| compound | space group | case | functional | remark | result | measured |
|---|---|---|---|---|---|---|
| BiVSe$_{4}$ | Cm | at 2 gigapascals | PBE+D3(BJ) | - | unit-cell edge length a 11.60 angstrom; b-axis length 3.506 angstrom; cell parameter along the c axis 6.693 angstrom; density ρ 7.190 g/cm3; average nearest-neighbor distance 2.541 angstrom; shortest Bi nearest-neighbour distance 2.862 angstrom | - |
| PdCo$_{3}$ | R$\bar{3}$m | biaxial ε$_{∥}$ = -1.5%, (0001) plane | rSCAN | - | net magnetization 1.49 μB per atom | - |
| W2Mo2Ru3Rh | Pm | - | PET-OMat-S (machine-learned potential) | without LO-TO splitting | highest optical phonon frequency at Γ 225 cm⁻¹ | - |
| cubic zirconium dioxide | Fm$\bar{3}$m | - | r²SCAN | - | hole conductivity effective mass (directional harmonic mean) 0.706 m_0; VRH shear modulus G 114.1 GPa; polycrystalline Young's modulus (Hill) 298.2 GPa; elastic modulus C$_{11}$ 556.1 GPa; elastic modulus C$_{12}$ 107.6 GPa | Young's modulus = 210 GPa (cubic), C11 = 410 GPa (cubic, single crystal, Y2O3-stabilised, 4-20 wt% Y2O3), C12 = 110 GPa (cubic, single crystal); ZrO2 (monoclinic, P21/c): shear modulus = 97 GPa (polycrystal, extrapolated to zero porosity) |
| α-calcium digermanide | - | - | PBEsol | - | bulk elastic modulus 55 GPa | - |
| TbInAs | P$\bar{6}$m2 | - | MACE-MPA-0 (machine-learned potential) | - | V/N 24.2 Å³/atom | - |
| YMnFe$_{2}$Al$_{9}$ | C2/m | - | PBE | - | formation energy -0.37 eV per atom | - |
| Pt$_{10}$Zn$_{3}$Sn$_{3}$ | Amm2 | biaxial ε$_{∥}$ = +1.2%, (100) plane | PBEsol | - | maximum first-shell bond length around zinc 3.071 angstrom; ε$_{zz}$ (z normal to the (100) plane) -1.547 % | - |